Computed values

RPBE + transition-state theory with a kT/h prefactor gives a near-interface C dangling bond backed by three Si, SiO₂ on the polar faces of 4H-SiC, model 4 (0.8 Å into the 4H-SiC from interface 2, the C face, (000-1), of 4H-SiC against SiO2, total charge 0, reaction: C• + H2 → C-H + H) (remark: one path at one site in one model; the same calculation in HSE06 missed its lab check) a log10 of the ZPE-corrected forward rate constant in s⁻¹ at 125 °C of 7.1, a log10 of the ZPE-corrected forward rate constant in s⁻¹ at 400 °C of 9.7, a log10 of the backward rate constant in s⁻¹, including ZPE correction, at 125 °C of 8.4 and a log10 of the backward rate constant in s⁻¹, including ZPE correction, at 400 °C of 10.5.